rVV10 predicts that AsNiSe3 (C2/m) (at 4.5 GPa) has a DOS within ~0.2 eV of EF of 0.581 states/eV per atom.
r2SCAN gives AlB2-type tungsten diboride a DOS within ~0.2 eV of EF of 0.443 states/eV per atom and an average vF of 7.618 10⁵ m/s.
rev-vdW-DF2 predicts that chromium tantalum sulfide (CrTaS4) (P-6m2, hexagonal) (+1.5% biaxial strain in the (0001) plane) has a DOS within ~0.2 eV of EF of 0.481 states/eV per atom, a strain energy per atom of 5.824 meV/atom and a mean in-plane normal stress in the tension-positive convention of 3.562 GPa.
PBE gives a 2D form of PbHfNP (+3% biaxial strain in its plane) a DOS within ~0.2 eV of EF of 0.158 states/eV per atom, a strain energy per atom of 24.44 meV/atom and an average in-plane stress σ2D (+ tensile, − compressive) of 4.474 N/m.
PBEsol predicts that intermetallic CoPd2Ni3 (C2, monoclinic) (-3% uniaxial strain along [001]) has a DOS within ~0.2 eV of EF of 1.386 states/eV per atom, a near-EF spin polarization of -77.39 %, a largest atomic spin magnetic moment of 1.908 Bohr magnetons, a strain energy per atom of 6.363 meV/atom and a stress along the uniaxial loading direction (positive for tension) of -5.479 GPa.
r2SCAN+rVV10 predicts that NbWS4 (Cm) (-2.4% biaxial strain in the (100) plane) has a DOS within ~0.2 eV of EF of 0.442 states/eV per atom.
LDA predicts that zirconium tantalum silicide (ZrTaSi2) (Pmmm, orthorhombic) has a DOS within ~0.2 eV of EF of 0.541 states/eV per atom and an average vF of 5.639 10⁵ m/s.
LDA (VWN) gives InAgF2Cl2 (P4mm) (at 2 GPa) a DOS within ~0.2 eV of EF of 0.198 states/eV per atom.
PBE predicts that lithium hydrogen fluoride (P4/mmm, tetragonal) has a DOS within ~0.2 eV of EF of 0.705 states/eV per atom and an average vF of 1.739 10⁵ m/s.
LDA gives intermetallic AuGa2 (Fm-3m, cubic) a DOS within ~0.2 eV of EF of 0.301 states/eV per atom and an average vF of 11.54 10⁵ m/s.
LDA predicts that hcp nickel (P6_3/mmc, hexagonal) (-0.8% uniaxial strain along [1-100]) has a DOS within ~0.2 eV of EF of 1.958 states/eV per atom, a near-EF spin polarization of -83.02 %, a largest atomic spin magnetic moment of 0.676 Bohr magnetons, a strain energy per atom of 0.572 meV/atom and a stress along the uniaxial loading direction (positive for tension) of -2.485 GPa. Measurements on unstrained Ni (fcc, Fm-3m) find an ordered moment of 0.6 μB (for Ni, 0 K, neutron diffraction).
r2SCAN gives CaC2-type lanthanum carbide a DOS within ~0.2 eV of EF of 0.322 states/eV per atom and an average vF of 7.556 10⁵ m/s.